slab of Pca2_1 Hf₀.₅Zr₀.₅O₂(001) in contact on both sides with the Si face of short-circuited CoSi₂(001) electrodes, 8 cation planes thick, ordered alloy, fluorite-type CoSi2 strained to fit the film, abrupt single-domain model, polarization counted from cubic fluorite, with 1/2 O removed and 1/2 F added for each outermost cation at its top interface, polarized away from the top interface, planes counted from the interface that the polarization points away from | r²SCAN+rVV10 (remark: not checked against measurements; the electrode is strained by up to 5.1%) | mean Bader charge per cation in cation plane 1: 2.52 e | mean Bader charge per cation in cation plane 2: 2.67 e | mean Bader charge per cation in cation plane 3: 2.67 e | mean Bader charge per cation in cation plane 4: 2.67 e | mean Bader charge per cation in cation plane 5: 2.67 e | mean Bader charge per cation in cation plane 6: 2.67 e
O vacancy with 2 N in place of 2 O beside it near the interface of SiO2 on the polar faces of GaN, 0.7 Å into amorphous SiO₂ from interface 1 (Ga face, (0001), of GaN) | HISS (remark: one site in one model; shallow levels aren't counted; involves a charge at which two N have bonded as N2 or its anion; the defect moves or rebonds away from this site; includes a wider rearrangement of the stack; its depth differs with its charge) | thermodynamically stable charge state for E_F at the GaN valence band maximum: 4 e | lowest-energy charge state with the Fermi level at the GaN CBM: -1 e
O vacancy near the interface of HfO2/SiO2 on Si(001) (model 2), depth 3.1 Å into a-HfO₂ from the second SiO₂–HfO₂ interface (interface 3), bonded to 3 Hf | r²SCAN (remark: one site in one model; a nearby site is lower; a lower state of another sort isn't counted; includes a wider rearrangement of the stack; not converged with the cell's size; a lower structure may be missing; the same calculation in HSE06 missed its lab check) | defect level (+2/+1) above E_V of silicon: 0.58 eV
oxygen vacancy (V_O) in the vicinity of the Al₂SiO₅/GaN(0001) interface, 0.8 Å into amorphous Al₂SiO₅ from interface 1 (Ga face, (0001), of GaN) | r²SCAN (remark: one site in one model; shallow levels aren't counted; a lower structure may be missing) | thermodynamically stable charge state for E_F at the GaN valence band maximum: 2 e | lowest-energy charge state with the Fermi level at the GaN CBM: 0.00 e
gaseous AsH(OMe), name: hydrido(methoxo)arsenic | G0W0@ωB97X-D3(BJ)//ωB97X-D3(BJ) (remark: not checked against measurements) | BE of occupied level 13 (levels counted from the highest, degeneracies grouped): 31.1 eV
Cl substituting for Si at the metastable form of the coincidence interface of C54 TiSi2(001) with N-terminated TiN(111), 1.38 nm² per solute atom, 7:19 coincidence of surface unit cells, 4.2° in-plane rotation, strain in TiN of -3.1% and -3.6%, a-axis shortest and c-axis longest | RPBE (remark: not checked against measurements; an idealized interface, with no sites tried inside the TiN; the clean interface may be only metastable) | E_seg at the most stable segregation site, relative to a substitutional site in bulk TiSi₂ (negative if bound): -1.41 eV
monoclinic zirconium dioxide in P2₁/c, no. 14, (Ga_Zr + Ge_Zr) complex, charge 0, spin 1/2, about C1 symmetry, nucleus: O with 1 Ga at 1.91 Å and 2 Zr at 2.21 to 2.25 Å, 2.26 Å from the atom with the most spin | HSE (remark: a lower, rearranged state exists) | isotropic hyperfine parameter a for ¹⁷O: -66.9 MHz | ¹⁷O dipolar hyperfine coupling T (A∥ = a_iso + 2T): -60.8 MHz | ¹⁷O NQCC: -4.84 MHz | EFG asymmetry (V_xx − V_yy)/V_zz: 0.67 | net unpaired spin inside the atomic Voronoi polyhedron: 0.371 electrons | PAW-sphere s spin population of the atom: 0.011 electrons
In-Ga-Zn oxide (amorphous, 3:1:1 metal atomic ratio), O atom (neighbours Zn at 1.91 Å (which has 4 O), Zn at 2.04 Å (5 O), In at 2.11 Å (5 O), In at 2.24 Å (6 O)), quenched structure 8, no defects, broadening of 1 eV, energy axis shifted so the ZnO peak matches experiment | LAK with a full core hole on r²SCAN geometries (remark: not checked against measurements; a learned potential made the glass) | oxygen K-edge photoabsorption cross section at peak 1 of 2: 1.05 Mb | σ_peak (O K-edge, 2nd of 2 peaks): 0.61 Mb